crystal, system, method, remark, upper limit of log10 k∞ (k∞ in s⁻¹) at 200 °C, upper limit of log10 k∞ (k∞ in s⁻¹) at 300 °C, upper limit of log10 k∞ (k∞ in s⁻¹) at 400 °C
gas-phase reaction Ni(CO)3(thf) → Ni(CO)3 + THF, thf: tetrahydrofuran, a collision-limit estimate on ωB97M(2)//PBE0-D3(BJ), not checked against measurements, 9.6, 11.1, 12.1
the gas-phase reaction V(NHtBu)4 → V(NHtBu)3 + NHtBu, -, a collision-limit estimate on r2SCAN-D4//PBE0-D3(BJ), not checked against measurements, -13.1, -7.1, -2.9
gas-phase reaction Zr(MeCp)(NEtMe)3 → Zr(MeCp)(NEtMe)2 + NEtMe, -, a collision-limit estimate on r2SCAN-D4//PBE0-D3(BJ), not checked against measurements, -14.5, -8.4, -4.1
gas-phase reaction SnH2Me2 → SnHMe2 + H, -, a collision-limit estimate on PBE0-D3(BJ), not checked against measurements, -16.9, -11.0, -6.9
the gas-phase reaction AlBr → Al + Br, -, a collision-limit estimate on PBE0-D3(BJ), not checked against measurements, -32.5, -24.2, -18.4
gas-phase reaction Hf(NMe2)(OiPr)3 → Hf(OiPr)3 + NMe2, -, a collision-limit estimate on ωB97M-V//PBE0-D3(BJ), not checked against measurements, -21.3, -14.0, -8.9
gas-phase reaction S(NEt2)2 → S(NEt2) + NEt2, -, a collision-limit estimate on ωB97M-V//PBE0-D3(BJ), not checked against measurements, -1.1, 2.6, 5.2
gas-phase reaction Zr(CH2SiMe3)Cl3 → ZrCl3 + CH2SiMe3, -, a collision-limit estimate on ωB97M(2)//PBE0-D3(BJ), not checked against measurements, -14.4, -8.4, -4.2
gas-phase reaction Nb(NtBu)F3 → Nb(NtBu)F2 + F, -, a collision-limit estimate on r2SCAN-D4//PBE0-D3(BJ), not checked against measurements, -48.8, -37.2, -29.0
gas-phase reaction WF5(OiPr) → WF5 + OiPr, -, a collision-limit estimate on ωB97M(2)//PBE0-D3(BJ), not checked against measurements, -24.0, -16.3, -10.9
gas-phase reaction AlMe2(iBu) → AlMe2 + iBu, -, a collision-limit estimate on ωB97M-V//PBE0-D3(BJ), not checked against measurements, -18.1, -11.5, -6.9
gas-phase reaction LaBr → La + Br, -, a collision-limit estimate on ωB97M(2)//PBE0-D3(BJ), not checked against measurements; a ground state's spin is unsure; spin-orbit coupling is treated only roughly, -33.3, -25.0, -19.1